Computed values

According to HISS, HfPtGe (space group P$\bar{6}$2m) has a density of electronic states g(E) within roughly 0.2 eV on either side of the Fermi level of 0.241 states/eV per atom.

At the PET-MAD-S 1.6+D3(BJ) (machine-learned potential) level, In2AlGa3N6 (space group Pm) shows a heat of formation of -0.65 eV/atom.

At the HISS level, the (010) surface of Hf$_{2}$WIrO$_{8}$ (space group Cmm2) (10.2 Å film) shows a work function Φ of 4.33 eV.

At the LDA level, a 2D sheet of GaBNP shows a valence band maximum below the vacuum level of 5.79 eV.

According to HSE06, a Sb-on-Ge substitution (SbGe) (site 2 of 2) in Sn$_{2}$GeSi$_{5}$ (space group P3m1) (1 in 6) (remark: doubtful: it includes the strain energy of another functional's geometry) has a substitutional energy of 0.78 eV.

According to PBEsol, a Te-on-Sb substitution (TeSb) (site 2 of 4) in In$_{5}$AlAs$_{2}$Sb$_{4}$ (space group P1) (1 in 12) (remark: doubtful: the k-mesh, or the interpolation on it, may be too coarse) has a substitutional energy of -0.20 eV.

At the r2SCAN+rVV10 level, Mo substituting for Si in beta-Y2Si2O7 (space group C2/m) (1 in 6) shows a M$_{tot}$ per cell of 2 μB and a maximum spin magnetic moment on a single atom of 1.069 μB.

According to r2SCAN+D3(BJ), a 2D sheet of SnZnS$_{2}$ (space group Cm) (1 layer) has a heat of formation of -0.50 eV/atom.

According to r2SCAN, Ba$_{4}$Hg$_{2}$As$_{3}$P (space group Cm) has a mean atomic volume of 32.3 Å³ per atom.

According to HSE06, Mn substituting for Ti (next to 1 Rh, 1 Ta and 9 Ti) in Ti8Ta2Rh (space group P-1) (1 in 24) has a density of electronic states g(E) within roughly 0.4 eV on either side of the Fermi level of 0.736 states/eV per atom.

According to PBEsol, the (110) surface of TiNi$_{8}$ (space group I4/mmm) (15.8 Å film) has a density of electronic states g(E) within roughly 0.2 eV on either side of the Fermi level of 1.300 states/eV per atom, a spin polarisation near the Fermi level of -46.22 % and a maximum spin magnetic moment on a single atom of 0.377 μB.

At the vdW-DF2 level, the (100) surface of CaRuNiGa2 (space group I-4m2) (6.2 Å film) (remark: doubtful: it includes the strain energy of another functional's geometry) shows a surface energy of 1.19 J m⁻².

At the PET-OMat-S (machine-learned potential) level, a Pt-on-Ni substitution (PtNi) in Ni$_{2}$PTe$_{2}$ (space group P6$_{3}$/mmc) (1 in 12) (remark: doubtful: it includes the strain energy of another functional's geometry) shows a substitutional energy of -0.02 eV.

At the PBEsol level, IrCo$_{3}$Ag$_{3}$Cu (space group P$\bar{4}$m2) shows a density of electronic states g(E) within roughly 0.4 eV on either side of the Fermi level of 1.047 states/eV per atom, a spin polarisation near the Fermi level of -62.83 % and a maximum spin magnetic moment on a single atom of 1.824 μB.

According to HSE06, a neutral Nb-on-Mo antisite defect (NbMo) in TiMo$_{2}$NbC$_{4}$ (space group P$\bar{1}$) (32-atom cell, from the pure elements) (remark: doubtful: it includes the strain energy of another functional's geometry) has an energy of formation of -1.46 eV.

At the HSE06 level, the (010) surface of Ag2SnSe3 (space group Fdd2) (12.8 Å film) shows a calculated energy gap of 1.10 eV. In the lab, bulk Ag2SnSe3 (phase not stated) shows a band gap of 0.81 eV (293 K, photoelectric gap, photoconductivity).

At the HSE06 level, a neutral vacant Ga site (VGa) (next to 6 Ga, 3 Nb and 3 Zr) in Zr$_{3}$NbGa$_{2}$C$_{2}$ (space group P3m1) (32-atom cell, from the pure elements) (remark: doubtful: it includes the strain energy of another functional's geometry) shows an energy of formation of 3.07 eV.

At the MACE-MPA-0 (machine-learned potential) level, AgCuNiSn (space group P21/m) shows a Voigt–Reuss–Hill shear modulus of 26.90 GPa, an aggregate Young's modulus Y (VRH) of 74.05 GPa, a VRH Poisson's ratio of 0.377, a speed of sound (longitudinal, polycrystalline) of 3.814 km s⁻¹, an isotropic aggregate V$_{S}$ of 1.697 km s⁻¹ and a Debye characteristic temperature from elastic data of 228.6 K.

According to r2SCAN, a Li-on-Mg substitution (LiMg) (4-fold site) in Mg$_{3}$Nb$_{6}$O$_{11}$ (space group P$\bar{3}$m1) (1 in 9) has a unit cell dimension a of 6.044 Å, a cell parameter along the c axis of 7.468 Å, an average distance from the dopant site to its 4 nearest neighbors of 2.040 Å and a relative change in mean atomic volume of -0.162 %.

At the SevenNet-0 (machine-learned potential) level, AlIn$_{2}$GaP$_{3}$Sb (space group Pm) shows a heat of formation of -0.27 eV/atom.

At the MACE-MPA-0 (machine-learned potential) level, a Se-on-O substitution (SeO) (4-fold site) in LuTaO$_{4}$ (space group P2/c) (1 in 16) shows a substitutional energy of 5.69 eV.

According to BEEF-vdW, a neutral Pd-on-Pt antisite defect (PdPt) (site 3 of 5) in WPt$_{14}$Pd (space group P4/mmm) (32-atom cell) has a density of electronic states g(E) within roughly 0.4 eV on either side of the Fermi level of 1.296 states/eV per atom.

According to PBEsol, the (0001) surface of CoTiO$_{3}$ (space group R$\bar{3}$) (13.8 Å film) has a surface energy of 0.91 J m⁻².

At the PBEsol level, ScTiPd$_{2}$ (space group P4/mmm) shows a heat of formation of -0.68 eV/atom.